Compound	System	Method	Remark	Trap energy E_T − E_V for the +2/+1 transition, with respect to the a-InGaZnO₄ valence band [eV]	Trap energy E_T − E_V for the +1/0 transition, with respect to the a-InGaZnO₄ valence band [eV]	Trap energy E_T − E_V for the 0/-1 transition, with respect to the a-InGaZnO₄ valence band [eV]
Zn on Si's site near the interface of amorphous SiO2 on amorphous InGaZnO4	2.3 Å into the amorphous SiO2 from interface 1, at a site bonded to 4 O	HISS	one site in one model; includes a wider rearrangement of the stack; involves a charge at which the stack's own anions bond to each other; not converged with the cell's size; the same calculation in HSE06 missed its lab check	1.29	1.81	2.74